Formula & Space group & Case & Method & Remark & Result \\
\hline
cubic CuHfInPd & F$\bar{4}$3m, #216 & (110) facet, 6.8 Å thick film & HSE06 & doubtful: it includes the strain energy of another functional's geometry & E$_{surf}$ 1.6 J m⁻² \\
ordered InBiS$_{0.5}$Se$_{0.5}$Te$_2$ & Cm, monoclinic & - & r2SCAN & - & calculated band-gap energy 0.4 eV \\
monoclinic CuO$_3$Si & P2$_1$/m, #11 & - & HSE06 & not the ground state & calculated E$_{gap}$ (HOMO-LUMO) 3.850 eV; maximum local spin moment 0.752 Bohr magnetons \\
trigonal Ge$_8$Si$_7$Sn & P3m1, #156 & - & GFN1-xTB (tight binding) & - & incompressibility 75 GPa \\